| crystal | symmetry | theory | theoretical bandgap [eV] |
|---|---|---|---|
| CsRb2Ag3AsP | #160 | hybrid DFT (HSE06) | 2.02 |